Calculated properties

We ran BEEF-vdW on rev-vdW-DF2 geometries on an ordered monolayer of the alcohol C8H18O (R-OH → RO* + ½ H2, R = octyl) on pristine (0001) facet of Co (5.44 molecules per nm², 2 per cell) (remark: not checked against measurements; uncertain by about 0.2 μB) and found that its change in spin moment of the ferromagnetic slab upon adsorption is 0.0 μB per molecule.